{"compound": "reaction MoH2Cp2* → MoH2(cyclo[CCHCHCHCH])(Cp)* + H* on Mo(321)", "method": "optB88-vdW//rev-vdW-DF2", "remark": "the same calculation in rev-vdW-DF2 missed its lab check; an adsorbate's ring lies on the surface, and has nearly left its metal; it probably has a faster way to split", "activation energy from the adsorbed reactant [eV]": 0.57}
{"compound": "wurtzite AlN", "space_group": "P63mc", "system": "Ru_Al defect, charge -1, spin 1, about C3v symmetry, nucleus: Al with 4 N at 1.86 to 1.93 Å, 3.21 Å from the atom with the most spin, mean of 3 alike", "method": "HSE", "remark": "the ground state is unsure; the isotropic part lacks core polarization", "a_iso(²⁷Al) [MHz]": 4.80, "²⁷Al dipolar hyperfine coupling b (A_∥ = a_iso + 2b) [MHz]": 0.53}
{"compound": "β-Si3N4(0001) covered with NH2 (6.0 nm⁻²) and NH (6.0 nm⁻²)", "system": "band of the bend of SiH bonded to two Cl and N (mixed with the bend of NH bonded to two Si; the higher in wavenumber of 2 such; one mode per cell) at the reacting site after the step N-H* + SiHCl3 → N-SiHCl2* + HCl, simulation cell of 1.5 nm²", "method": "rev-vdW-DF2", "remark": "not checked against measurements; the product may have lower forms", "integrated IR absorption intensity per cell, polarised along the surface normal [km/mol]": 32}
{"compound": "aqueous Si(OH)F2-CH2SiH3 + NH2O⁻ reaction (Si-C bond broken, SiC or SiCO cluster model)", "system": "plus 3 explicit H2O, etchant conc. 1 M, proceeding associatively", "method": "r²SCAN-D4/SMD//B3LYP-D4", "remark": "this method missed its lab check; the change with temperature is unreliable", "log10 of the pseudo-first-order Eyring rate constant per bond in s⁻¹ at 80 °C and 1 mol/L etchant": -2.7}
{"compound": "zinc-blende GaAs", "space_group": "F-43m", "system": "(Vac_As–Si_As) defect complex, total magnetic moment 1 μB for q = -1 and 0 μB for q = -2, metastable configuration at q = -1", "method": "HSE", "remark": "one charge is never the lowest (negative U); the pair isn't bound at some charges; such energies were too low in their lab check", "Franck-Condon photoionization energy for electron release from charge -2 [eV]": 0.91, "vertical emission energy for radiative hole capture at charge state -2 [eV]": 0.44}
{"compound": "amorphous indium gallium oxide with an atomic In:Ga ratio of 3:1", "system": "O atom (neighbours In at 2.08 Å (which has 5 O), In at 2.12 Å (5 O), In at 2.12 Å (5 O); 2.68 Å from the defect) at an O vacancy (charge +2; the missing O was bonded to 3 In; nearest metals In at 2.4 Å, In at 2.6 Å, In at 2.8 Å, In at 2.8 Å and Ga at 2.9 Å), 1 eV broadening, energies calibrated against the measured ZnO peak", "method": "LAK with a full core hole on r²SCAN geometries", "remark": "not checked against measurements; a learned potential made the glass", "maximum cross-section σ_max of the 1st of 4 O K-edge absorption peaks [Mb]": 0.93, "peak absorption cross section at the oxygen K edge (2nd peak out of 4) [Mb]": 0.63, "photoabsorption cross-section σ at the 3rd of 4 O K-edge peaks [Mb]": 0.58, "O K-edge absorption cross section at the 4th of 4 peaks [Mb]": 0.40}
{"compound": "cubic AlSb", "space_group": "F-43m", "system": "fully relaxed (111)[11-2] shear deformation", "method": "r²SCAN", "remark": "not checked against measurements", "shear strain (engineering) at peak stress [%]": 35}
{"compound": "corundum (Al2O3)", "system": "(Vac_O–C_Al) defect complex, total magnetic moment 0 μB for q = +3 and 1 μB for q = +2, metastable configuration at q = +2", "method": "HISS + one-dimensional multiphonon theory with HSE06 coupling", "remark": "it has rearranged away from the named sites; one charge is never the lowest (negative U); an unsure charge correction; from an extrapolated curve; other routes probably dominate; such values missed their lab check badly, and real capture can be far faster", "electron capture cross section by direct multiphonon emission at 300 K for the defect in charge state +3 [cm²]": 1.6e-21}
{"compound": "reaction Ru(tmm)(CO)3* → Ru(CH2C(CH)CH2)(CO)3* + H* on Ru(10-15) precovered with 8.9 CO per nm²", "system": "1.69 nm² cell, tmm: trimethylenemethane", "method": "RPBE//rev-vdW-DF2", "remark": "an adsorbed state may be short-lived; the reactant is unbound in this method, so this means little", "activation energy from the adsorbed reactant [eV]": 1.39}
{"compound": "orthorhombic TiSi2", "space_group": "Cmcm", "system": "brittle cleavage parallel to the (100) crystallographic plane, C49, lattice axes ordered a < c < b, cleavage plane through a shared atomic layer, 1 Ti and 1 Si per cell exposed on one side versus 1 Ti and 3 Si on the other", "method": "r²SCAN", "remark": "not checked against measurements; r2SCAN probably overstates the clean faces' magnetism; this cut was chosen for its relaxed work, and a flat one may break fewer bonds", "unrelaxed work of separation (both surfaces combined) [J/m^2]": 4.51, "ideal cleavage strength (rigid separation) [GPa]": 30.4, "opening displacement at peak traction [angstrom]": 0.6, "unrelaxed cleavage energy per broken bond [eV]": 0.68}
{"compound": "a single Bi adatom at a B step (with a triangular microfacet) of Au(111)", "method": "GGA-PBEsol", "E(step foot) − E(terrace) [eV]": -0.583}
{"compound": "W in place of Ru at the RuAl(110) / TiN(111) (Ti-terminated) coincidence interface", "system": "solute replacing Ru, d = 3.3 Å from the interface plane, solute density 1/1.64 nm⁻², coincidence cell 13:21, twist 11.3°, ε(TiN) = 1.7%, -1.2%", "method": "r²SCAN", "remark": "not checked against measurements; an idealized interface, with no sites tried inside the TiN", "energy of the segregated solute minus that of the solute on a substitutional site in bulk RuAl [eV]": 0.08}
{"compound": "α-cristobalite SiO2(101) slab bearing 4.9 single silanols (≡Si-OH) per square nanometer of surface", "system": "band of the Ru-O stretch of O bonded to C and Ru (mixed with the skeletal bend at Ru bonded to four O; one mode per cell) at the reacting site after the step O-Ru(C5H5)* + HCOOH → O-Ru(O2CH)* + CpH (earlier: RuCp2 binds at O-H and loses Cp as CpH), simulation cell of 1.6 nm²", "method": "r²SCAN+rVV10", "remark": "the product may have lower forms", "d_avg of the bonds involved in the stretching mode [angstrom]": 2.059, "longitudinal Cartesian force constant between the bonded atoms [eV/Å²]": 6.6}
{"compound": "splitting of surface-bound MoF5 into adsorbed MoF4 and one fluorine adatom on the silicon-terminated (110) face of Mo3Si precovered with 14.8 hydrogen atoms per square nanometer", "system": "A = 1.35 nm²", "method": "harmonic transition-state theory on optB88-vdW//rev-vdW-DF2", "remark": "the same calculation in rev-vdW-DF2 missed its lab check on clean surfaces' barriers; the layer rearranges into a higher form than its reference, and a lower one may exist; may be too fast, as any rise to the separated fragments isn't counted; further bonds break past the saddle", "log10 of the reactive sticking probability at 300 °C, assuming no blocking by the layer": 0.0}
{"compound": "gaseous OSiMe3", "system": "name: trimethylsiloxyl radical", "method": "binary-encounter-Bethe (BEB) theory on G0W0 levels//ωB97X-D3(BJ)", "remark": "this method missed its lab check", "maximum total EI cross section [Å²]": 14.0}
{"compound": "2nd intermediate of Ge-O scission in GeO2 wet etching (etchant H3PO4, water solvent, cluster model Ge(OH)3-OGe(OH)3)", "system": "2 further explicit waters, etchant at 1 mol/L, associative path; at this point: adduct", "method": "ωB97M-V/SMD//B3LYP-D4", "bond order (Wiberg) of the Ge–O linkage to the departing fragment": 0.34, "intrinsic atomic orbital (IAO) charge on the Ge center [e]": 1.75, "leaving-oxygen IAO charge [e]": -0.80}